Calculated properties

We ran harmonic transition-state theory on RPBE//rev-vdW-DF2 on CH₂CCH₂* → CH₂CCH* + H* on Ru(0001) and found that its base-10 logarithm of the forward reaction rate constant in s⁻¹ at 200 °C is 9.3, its base-10 logarithm of the forward reaction rate constant in s⁻¹ at 300 °C is 10.0, its base-10 logarithm of the forward reaction rate constant in s⁻¹ at 400 °C is 10.4, its lg(k_rev/s⁻¹) at 300 °C, site-normalised, unit coverages is 5.2 and its log10 γ at 300 °C, γ = reaction probability per gas-surface collision is 0.0.
We ran optB88-vdW//rev-vdW-DF2 on the step in which adsorbed MoHCl₄ and adsorbed H react to give adsorbed MoCl₄ and adsorbed H₂ on Mo(110) (remark: this method puts whole depositions too far uphill) and found that its ΔE_rxn (species adsorbed separately) is -0.14 eV.